First-principles data

Formula, System, Functional, Remark, Initial-state chemical shift of the O 1s binding energy from its mean in the defect-free film [eV], Initial-state chemical shift of the O 1s XPS binding energy from the same atom's defect-free value [eV]
amorphous In-Ga-Zn oxide (In:Ga:Zn = 2:1:2), "O atom (bonded to 1 In and 3 Zn; 3.69 Å from the defect) at interstitial H (charge -1; as a hydroxyl; nearest metals Zn at 2.3 Å, Zn at 2.4 Å, In at 2.5 Å, In at 2.7 Å and In at 3.3 Å)", r2SCAN meta-GGA, "not checked against measurements; a learned potential made the glass; metals trap two of the electrons, and in HSE06 such forms are almost never as stable as charge +1; includes a lasting rearrangement of the glass; without the cell's charged background, about 0.2 eV higher per unit of positive charge; with the core hole its sign may differ", 0.53, 0.00